r²SCAN+rVV10 predicts that Pt (100)/ZrAl3 (001), coincidence cell 2 has a work of separation of 5.48 J/m², a shortest distance across of 2.37 Å and a contact potential of 1.56 eV. r²SCAN+rVV10 gives NaBr (100)/CdZnTe2 (001) [zincblende (100)] a work of separation of 0.226 J/m², a shortest distance across of 2.76 Å and an interface dipole of -0.982 eV. r²SCAN+rVV10 predicts that the Os (0001)/WO3 (−101) interface (remark: this method failed a lab check: a work of adhesion's change between two substrates) has a work of separation of 0.830 J/m², a work of adhesion (at most twice the metal's surface energy) of 0.827 J/m² and a contact angle of 141 degrees. r²SCAN+rVV10 predicts that Fm-3m NaCl(100) on Pa-3 MgSe2(100) has a work of separation of 0.206 J/m², a shortest distance across of 2.56 Å and an interface dipole of -0.907 eV.